{"compound": "CF₂(ads) on a-SiO₂, OH site density 4.1 /nm²", "system": "undissociated, 0.69 molecules/nm²", "method": "r²SCAN+rVV10", "remark": "one small patch, and a learned potential made the glass; the surface is metastable, as it has a lower form; at best metastable, as a reacted form is lower in r2SCAN+rVV10", "closest-contact distance between adsorbate C and surface H atoms not bonded to each other [Å]": 1.91, "largest Δr(C–F) upon adsorption [Å]": -0.015}